Calculations on germanium-site boron in Cu2CdGeS4 (I-42m) (1/4 substitution) with r2SCAN yield a substitution energy of 0.46 eV.

Calculations on the (11-20) face of ordered Na0.5Li0.5BeP (P-3m1) (7.3-Å-thick slab) with HSE06 yield a calculated smallest direct gap of 2.273 eV.

With PET-MAD-S 1.6 (machine-learned potential), we obtain for Sn substituting for In (next to 4 Ga and 8 In) in In6GaBi (P4/mmm) (1 in 24) (remark: doubtful: it relaxed to a cell whose proportions differ from the given one's by over 8%) a substitution energy of 0.22 eV.

Calculations on a (10-10) thin film of MgSc2SnO6 (slab thickness of about 9 Å, indexed in the ordered cell, Sc atoms nearest the surface replaced with Al) with HISS yield an electron affinity of 4.49 eV.

Calculations on tin-site zinc in TiCoSn (Pnma) (1/8 substitution) with r2SCAN (remark: doubtful: the average over energy may be far from the value at the Fermi level itself, and can even change the other way) yield a density of states within about 0.4 eV of the Fermi level of 0.544 states/eV per atom.

Calculations on ordered K0.5Na0.5TlCl4 (I-4) with r2SCAN yield a formation energy of -1.33 eV/atom.

Calculations on WMo4S8Se2 (Cm) with GAM yield a calculated widest gap near the Fermi level of 0.405 eV and a calculated gap between filled and empty levels of 0.405 eV.

Calculations on iridium-site ruthenium in CaZrIr4Si4 (P4/mmm) (1/12 substitution) with PET-MAD-S 1.6 (machine-learned potential) yield a substitution energy of 0.41 eV.

Calculations on the (110) face of Ti2FeIn (P4/mmm) (4.1-Å-thick slab) with r2SCAN yield a work function of 4.37 eV.

With PET-MAD-S 1.6 (machine-learned potential), we obtain for the (001) face of Ti2Pt3 (Cmcm) (4.6-Å-thick slab) a surface energy of 1.53 J/m2.

Calculations on Cs4Li4SeS3 (Cm) with PET-MAD-S 1.6 (machine-learned potential) yield a volume of 36.1 Å³/atom.

Calculations on titanium-site iron in geikielite (MgTiO3) (1/8 substitution) with HSE06 yield a calculated gap between filled and empty levels of 2.856 eV.

With SG4, we obtain for the (11-20) face of KScO2 (P63/mmc) (4.8-Å-thick slab) (remark: doubtful: it includes the strain energy of another functional's geometry) a surface energy of 1.09 J/m2.

Calculations on the (100) face of Hf6MoAl (I4/mmm) (11.3-Å-thick slab) with r²SCAN+rVV10+SOC yield a density of states within about 0.2 eV of the Fermi level of 0.859 states/eV per atom.

Calculations on a neutral antimony vacancy (site 5 of 6) in ordered Ga0.875Al0.125As0.25Sb0.75 (Pm) (periodic cell with 32 atoms) with r2SCAN yield a mean outward shift of the defect site's first shell of neighbours of -0.297 Å and a largest shift of a host atom of 1.116 Å.

Calculations on a neutral bismuth vacancy in K2AcBiSe4 (P2/m) (periodic cell with 32 atoms) with r2SCAN yield a calculated widest gap near the Fermi level of 2.420 eV and a calculated gap between filled and empty levels of 0.000 eV.